Calculated properties

When scheelite-type CaMoO4 (I41/a) (-1% biaxial strain in the (001) plane) is calculated with DFT (LDA), the strain energy per atom is 1.616 meV/atom and the mean in-plane normal stress in the tension-positive convention is -2.178 GPa.
When Sc2InS (R-3m) (uniaxial [1-100] strain of +1.5%) is calculated with PET-MAD-S 1.6 (machine-learned potential), the strain energy per atom is 1.434 meV/atom and the longitudinal stress in uniaxial tension (+) or compression (−) is 1.436 GPa.